r2SCAN+SOC gives a (010)-oriented surface of SnAg$_5$Se$_6$ in C2/m (film 17.3 angstroms in thickness) a density of states N(E) averaged over approximately E$_F$ ± 0.2 eV of 0.496 states/eV per atom.
r2SCAN+rVV10 gives a (101)-oriented surface of NiIr$_4$W$_5$ in P4/mmm (film 10.8 angstroms in thickness) a density of states N(E) averaged over approximately E$_F$ ± 0.2 eV of 0.689 states/eV per atom.
PBEsol predicts that a (001)-oriented surface of Sn$_2$Cu in Pnma (film 17.6 angstroms in thickness) has a density of states N(E) averaged over approximately E$_F$ ± 0.2 eV of 0.406 states/eV per atom.
HSE06 gives Zr2PtSi2 in Immm a density of states N(E) averaged over approximately E$_F$ ± 0.2 eV of 0.409 states/eV per atom.
r2SCAN+D3(BJ)-ATM predicts that a (100)-oriented surface of PdLaGe$_2$Si in I4mm (film 4.4 angstroms in thickness) (remark: doubtful) has a density of states N(E) averaged over approximately E$_F$ ± 0.2 eV of 0.466 states/eV per atom.
rVV10 gives a 2D sheet of LaGeI in P$\bar{3}$m1 (1L) (remark: doubtful) a density of states N(E) averaged over approximately E$_F$ ± 0.2 eV of 0.358 states/eV per atom.
PBEsol gives Cd$_2$Pr in P6/mmm a density of states N(E) averaged over approximately E$_F$ ± 0.2 eV of 2.034 states/eV per atom, a Fermi velocity averaged over the Fermi surface of 1.378 10⁵ m/s, a spin polarization near the Fermi level of 79.24 % and a maximum site-projected spin moment of 2.305 Bohr magnetons.
r2SCAN gives Cu$_2$GeSSe$_2$ in Imm2 a density of states N(E) averaged over approximately E$_F$ ± 0.2 eV of 0.159 states/eV per atom.
r2SCAN predicts that a (110)-oriented surface of Ni$_4$IrSc$_5$ in P4/mmm (film 4.4 angstroms in thickness) (remark: doubtful) has a density of states N(E) averaged over approximately E$_F$ ± 0.2 eV of 0.752 states/eV per atom.
HSE06 gives a (001)-oriented surface of MoTaB in Cmcm (film 7.9 angstroms in thickness) a density of states N(E) averaged over approximately E$_F$ ± 0.2 eV of 0.427 states/eV per atom.
optPBE-vdW predicts that a 2D sheet of TaZr$_2$Se$_5$Te in Cm (1L) has a density of states N(E) averaged over approximately E$_F$ ± 0.2 eV of 0.410 states/eV per atom.
r2SCAN gives GdCuIn in P-62m (remark: doubtful: it relaxed to a cell whose proportions differ from the given one's by over 8%) a density of states N(E) averaged over approximately E$_F$ ± 0.2 eV of 0.490 states/eV per atom, a spin polarization near the Fermi level of -12.82 % and a maximum site-projected spin moment of 7.297 Bohr magnetons.
rev-vdW-DF2 predicts that a (10$\bar{1}$0)-oriented surface of AlCu$_2$Hf in P6$_3$/mmc (film 3.6 angstroms in thickness) has a density of states N(E) averaged over approximately E$_F$ ± 0.2 eV of 0.844 states/eV per atom.
PBEsol gives a film with its surfaces parallel to the (100) planes of CuHfSi$_2$ (slab thickness of about 7 Å) a density of states N(E) averaged over approximately E$_F$ ± 0.2 eV of 0.576 states/eV per atom.
rev-vdW-DF2 gives a film with its surfaces parallel to the (0001) planes of Ag$_2$Pt$_3$ (t ≈ 12 Å, outermost Pt atoms replaced with Cu) a density of states N(E) averaged over approximately E$_F$ ± 0.2 eV of 0.338 states/eV per atom.
r2SCAN predicts that the (100) surface of ZrTaCoSi2 in I-4m2 (3.8 Å film) has a density of states N(E) averaged over approximately E$_F$ ± 0.2 eV of 0.653 states/eV per atom, a spin polarization near the Fermi level of -11.91 % and a maximum site-projected spin moment of 1.256 Bohr magnetons.
HSE06 gives a (100)-oriented surface of Ag$_8$Au in I4/mmm (film 4.3 angstroms in thickness) (remark: doubtful) a density of states N(E) averaged over approximately E$_F$ ± 0.2 eV of 0.240 states/eV per atom.
LDA gives a (110)-oriented surface of In$_2$GeSTe$_2$ in I4mm (film 11.8 angstroms in thickness) (remark: doubtful) a density of states N(E) averaged over approximately E$_F$ ± 0.2 eV of 0.312 states/eV per atom.
vdW-DF-C09 gives Rh7Ni2 in P-31m a density of states N(E) averaged over approximately E$_F$ ± 0.2 eV of 1.715 states/eV per atom, a spin polarization near the Fermi level of 1.75 % and a maximum site-projected spin moment of 0.306 Bohr magnetons.
HSEsol gives a (11$\bar{2}$0)-oriented surface of InAg$_4$Au in P3m1 (film 4.4 angstroms in thickness) (remark: doubtful) a density of states N(E) averaged over approximately E$_F$ ± 0.2 eV of 0.298 states/eV per atom.
HSE06 predicts that the (010) surface of HfZrVN3 in Imm2 (4.4 Å film) has a density of states N(E) averaged over approximately E$_F$ ± 0.2 eV of 0.251 states/eV per atom, a spin polarization near the Fermi level of -32.59 % and a maximum site-projected spin moment of 2.086 Bohr magnetons.
HSE06 predicts that the (110) surface of Ti2Nb2CN3 in P4mm (8.7 Å film) has a density of states N(E) averaged over approximately E$_F$ ± 0.2 eV of 0.288 states/eV per atom.
r2SCAN gives a (10$\bar{1}$0)-oriented surface of Al$_6$OsReU$_4$ in P$\bar{3}$m1 (film 13.6 angstroms in thickness) a density of states N(E) averaged over approximately E$_F$ ± 0.2 eV of 0.930 states/eV per atom, a spin polarization near the Fermi level of 12.65 % and a maximum site-projected spin moment of 1.891 Bohr magnetons.
HISS predicts that PtRh$_4$Ti$_5$ in P4/mmm has a density of states N(E) averaged over approximately E$_F$ ± 0.2 eV of 0.633 states/eV per atom.